* the gas-phase ligand exchange Zn(CH3)2 + AlCl3 → Zn(CH3)Cl + Al(CH3)Cl2: ωB97M-V//ωB97X-D3(BJ) (remark: not checked against measurements) enthalpy of reaction at 298 K -19.8 kJ/mol, reaction Gibbs energy Δ_rG at 100 °C and 1 bar -23.5 kJ/mol, reaction Gibbs energy Δ_rG at 200 °C and 1 bar -24.5 kJ/mol, reaction Gibbs energy Δ_rG at 300 °C and 1 bar -25.4 kJ/mol, reaction Gibbs energy Δ_rG at 400 °C and 1 bar -26.3 kJ/mol
* amorphous Al2O3 film on amorphous In3GaZn2O8, model's 8 Ga atoms bonded to four O in the amorphous In3GaZn2O8 in a stack: PBEsol on HSE06 geometries (remark: atoms' shifts narrowly missed their lab check; one small model of the interface) mean initial-state ΔBE(Ga 2p) relative to the a-In3GaZn2O8 interior average -0.06 eV, minimum initial-state ΔBE(Ga 2p) vs. mean line in the a-In3GaZn2O8 interior -0.60 eV, maximum initial-state Ga 2p core-level shift relative to the mean line inside the amorphous In3GaZn2O8 0.24 eV
* clean 2×1 Si(001) with all top-layer sites occupied by germanium, reaction S (adatom) + Ge (top layer) → S (top layer) + Ge (adatom) (an adatom's exchange into the top layer), 2.36 nm² surface cell: r²SCAN+rVV10 zero-point energy correction to the reaction energy -0.01 eV
* gaseous Mo(NtBu)2(OiPr)2: PBE0-D3(BJ) distance from the central Mo to the ligand N atom 1.730 Å, distance from the central Mo to the ligand O atom 1.887 Å, central Mo atomic charge from intrinsic atomic orbitals 1.54 e, QTAIM charge on the central Mo 2.45 e
* amorphous In-Zn-O with In:Zn = 1:3, O atom (bonded to 1 In and 3 Zn; 2.87 Å from the defect) at interstitial H (charge -1; as a hydroxyl; nearest metals Zn at 2.0 Å, Zn at 2.2 Å, Zn at 2.6 Å, In at 2.6 Å and Zn at 2.7 Å): r²SCAN (remark: not checked against measurements; a learned potential made the glass; it may ionize in a larger cell; metals trap two of the electrons, and in HSE06 such forms are almost never as stable as charge +1; without the cell's charged background, about 0.2 eV higher per unit of positive charge; with the core hole its sign may differ) O 1s BE shift (initial state only) vs. mean O BE of the defect-free film -0.03 eV, O 1s binding energy shift in the initial-state approximation, relative to the same atom without the defect -0.17 eV
* RuO(CH2CHCH2)* → Ru(CH2CHCH2)* + O* on Ru(0001): rev-vdW-DF2 ruthenium-oxygen distance in the activated complex (bond being broken) 2.71 Å, TS imaginary mode frequency with a frozen slab (absolute value) 61 cm^-1, net Bader charge of the adsorbate at the transition state -0.67 e, zero-point energy correction to the forward activation energy 0.05 eV
* 3-layer stack of WSi2N4 in AbBcBbA CaAbAaC AbBcBbA stacking, stacking written from the bottom layer up, anion sites capitalized: rev-vdW-DF2 (remark: not checked against measurements) theoretical band gap 1.91 eV
* gas-phase dissociation GeMe3(NHMe) → GeMe3 + NHMe: ωB97M-V//ωB97X-D3(BJ) (remark: not checked against measurements) BDE(0 K) 3.48 eV
* H-saturated Si(110) (one H bonded to each top Si atom) after 4.8 HCl per nm² have been adsorbed, removal of one surface atom as SiHCl2(g), 1.25 nm² surface cell: RPBE//r²SCAN+rVV10 (remark: not checked against measurements; a rebuilt layer, which a real surface needn't reach; an upper bound) E_rem, lowest value among the sites found, any ligands sourced from the surface 1.78 eV
* polycrystalline fcc Au interconnect line with no liner, 2:1 depth:width trench, 295 K, diffuse surface scattering, grain length = wire width: r²SCAN + a Boltzmann-Landauer line model (remark: not checked against measurements; some of the line model's inputs missed their lab checks; the functionals differ widely on the bulk resistivity; the grain boundaries' resistance may not be converged; the grain boundaries' resistance may depend on the cell) resistivity added by grain-boundary scattering (10 nm wide trench) 2.42 μΩ cm, resistivity added by grain-boundary scattering (20 nm wide trench) 1.21 μΩ cm
* Ir (Fm-3m), Pt on Ir's site at the coherent twin boundary on (111): PBEsol on r²SCAN geometries (remark: not checked against measurements) ΔE_seg (site adjacent to the fault plane, nearest position, negative = segregation favored) -0.031 eV
* amorphous In-Ga-Zn-O (In:Ga:Zn = 4:2:3), In atom (bonded to 5 O and 1 H; to 5 O without the defect; 1.92 Å from the defect) at an O vacancy holding one H (charge +1; as H on metal; the missing O was bonded to 3 In and 1 Zn; nearest metals In at 1.9 Å, Zn at 2.0 Å, In at 2.5 Å, In at 3.1 Å and Zn at 3.5 Å): r²SCAN (remark: such values missed their lab check, which had only other elements; a learned potential made the glass; the sign means little, as η is near 1) QCC C_Q for In-115 -248 MHz, EFG asymmetry parameter η 0.93
* the reaction TiCl2* → TiCl* + Cl* on Al-terminated γ-TiAl(110): rev-vdW-DF2 titanium-chlorine distance in the activated complex (bond being broken) 3.34 Å, TS imaginary mode frequency with a frozen slab (absolute value) 60 cm^-1, net Bader charge of the adsorbate at the transition state -0.85 e, zero-point energy correction to the forward activation energy -0.01 eV
* B2 adsorbed on Ru/Si-terminated CsCl-type RuSi(110): rev-vdW-DF2 (remark: this method missed its lab check) formation energy (reference species: BH3(g), H2(g)) -0.80 eV
* bare W(110) slab, reaction Mo(cht)(CO)3 → Mo(cht)(CO)2* + CO* (Mo(cht)(CO)3 = tricarbonyl(cycloheptatriene)molybdenum), 1.13 nm² supercell: RPBE//r²SCAN+rVV10 (remark: r2SCAN+rVV10 missed its lab check on barriers; the adsorbed molecule has a nearly broken bond) activation energy E_a referenced to the adsorbed state 0.48 eV
* (0001) face of beta-Si3N4 carrying 6.0 NH2 sites and 6.0 NH sites per nm², band of the antisymmetric N-H stretch of hydrogen-bonded NH2 bonded to Si (one mode per cell) at the reacting site before the step N-MoF5* + NH3 → N-MoF4(NH2)* + HF (earlier: MoF6 binds at N-H and loses F as HF; one surface proton had also moved), cell area 1.5 nm²: GGA-PBEsol (remark: such values missed their lab check in r2SCAN+rVV10) wave number (harmonic) 3474 cm^-1
* δ-ZnCl2 cut to expose its (100) plane, reaction Zn(CH3CN)* + CH3CN(g) → Zn(CH3CN)2* at a top Zn atom (originally bonded to 4 Cl), 1.82 nm² surface cell: ωB97M-V//r²SCAN+rVV10 (remark: not checked against measurements; a state may be metastable) reaction energy of the ligand's uptake -0.47 eV
* substitutional N at the O site in amorphous InGaZnO4 quenched at 3 K/ps, O site with bonds of 1.85 Å to Ga, 1.97 and 2.14 Å to Zn and 2.21 Å to In before substitution: HSE (remark: a learned potential made the glass; not checked against measurements, and a related check on crystals missed; a single hole may be bound too weakly; one site in one model; includes a lasting rearrangement of the glass) charge-state transition level (+/0) under the CBM 1.17 eV, charge-state transition level (+/0) referenced to the VBM 1.37 eV
* the gas-phase dissociative electron attachment e⁻ + C6F5 → C6F4 (SMILES Fc1c#cc(F)c(F)c1F) + F⁻, parent molecule: pentafluorophenyl radical: ωB97M-V//ωB97X-D3(BJ) (remark: not checked against measurements) thermochemical onset at 0 K 0.59 eV
* clean Si0.25Ge0.75(001)-2×1, band of the symmetric Si-Cl stretch of Cl bonded to Si (mixed with the Si-Si stretch of SiH bonded to two Cl and Si; one mode per cell) at the reacting site after the step SiH2Cl2(g) → SiHCl2* + H* (at the two atoms of one dimer (bare Si and bare Si)), cell area 2.5 nm²: GGA-PBEsol (remark: not checked against measurements; the product may have lower forms; rough, from few k-points) in-plane IR intensity per cell (x + y) 2.5 km/mol
* OH-terminated amorphous SiO2 (4.1 OH nm⁻²), reaction O-H* + CoCp2 → O-Co(C5H5)* + CpH (CoCp2 = bis(cyclopentadienyl)cobalt) at a full inhibitor layer of (dimethylamino)trimethylsilane (bound by SiMe3(NMe2) + H* → SiC3H9* + C2H7N; 2.8 per nm²), less one molecule per cell,, 1.45 nm² supercell: r²SCAN+rVV10 (remark: one patch of a glass that a learned potential made; the slab has a lower form) transition-state Bader charge of the reacting O atom -1.45 e, transition-state Bader charge of the reacting H atom 0.47 e, transition-state Bader charge of the reacting Co atom 0.91 e, transition-state Bader charge of the reacting C atom -0.19 e
* hydroxylated (-111)-oriented monoclinic ZrO2 with 4.5 bridging OH nm⁻², plus 3.0 adsorbed HF nm⁻², 1.33 nm² surface cell: r²SCAN+rVV10 (remark: a rebuilt layer, which a real surface needn't reach) N_broken (back bonds, per cell) 3
* Ta-site P in amorphous Ta4N5, mean value over the sites sampled: r²SCAN (remark: not checked against measurements; a learned potential made the glass; sites were chosen for an easy hop of the host's atom) migration barrier into a neighboring Ta vacancy 1.15 eV
* Cd single atom on pristine 1H-phase MoSe2 monolayer, free-standing, adsorbed state, relaxed: r²SCAN+rVV10 Bader charge on the Cd atom 0.09 e, Hirshfeld atomic spin moment, Cd 0.00 μB, spin moment of the whole cell (N↑ − N↓) 0 μB, distance of closest approach between Cd and Se atoms 3.45 Å